a Ge dangling bond (backed by two Ge and one Si) near the interface of SiO2 on relaxed Si0.25Ge0.75(001), 0.5 Å into the Si0.25Ge0.75 from interface 2, total charge 0, reaction: Ge• + H2O → Ge-OH + H / HSE06 + transition-state theory with a kT/h prefactor (remark: one path at one site in one model; the released atom ends up bonded, not free; not checked against measurements) / log10 of the forward rate constant (s⁻¹) from the ZPE-corrected barrier at 125 °C: -3.5 / log10 of the forward rate constant (s⁻¹) from the ZPE-corrected barrier at 400 °C: 3.4 / log10 kr (s⁻¹, ZPE-corrected, T = 125 °C): 4.0 / log10 kr (s⁻¹, ZPE-corrected, T = 400 °C): 7.9
platinum (space group Fm-3m), isolated 4.98 nm thick (111) slab, 22 monolayers, 300 K, transport along [1-21] / r2SCAN on rescaled PBEsol geometries (remark: not checked against measurements) / ballistic conductance per width G/W at -0.2 eV relative to the Fermi level: 116 G₀/nm / ballistic conductance per width G/W at -0.1 eV relative to the Fermi level: 119 G₀/nm / ballistic conductance per width G/W at +0.1 eV relative to the Fermi level: 94.2 G₀/nm / ballistic conductance per width G/W at +0.2 eV relative to the Fermi level: 78.8 G₀/nm